DFT results

We ran r²SCAN+rVV10 on La6As3P2Te in C2/m and found that its ε′(633 nm) is 9.5 and its imaginary part of the dielectric function at 633 nm is 7.6. We ran r²SCAN on UAu2Al2 in P4/nmm and found that its U 6d projected DOS at the Fermi level (states/eV per U atom) is 0.88, its U 5f projected DOS at the Fermi level (states/eV per U atom) is 1.09, its Au 5d projected DOS at the Fermi level (states/eV per Au atom) is 0.095 and its Al 3p projected DOS at the Fermi level (states/eV per Al atom) is 0.34. We ran r²SCAN on Sr4PdAg3 in Pmm2 and found that its bare plasma frequency ωpl is 3.80 eV, its √⟨v_F²⟩ is 5.82 ×10⁵ m/s, its ρ·λ is 20.9 ×10⁻¹⁶ Ω m², its minimum unscreened plasma frequency is 2.96 eV, its ħω_p (max) is 4.63 eV and its resistivity × MFP along the best axis is 14.6 ×10⁻¹⁶ Ω m². We ran r²SCAN on UPd5Al2 in I4/mmm and found that its lightness (L*) is 74, its redness (a*) is -1, its b* is -3 and its CIELAB chroma C* is 3.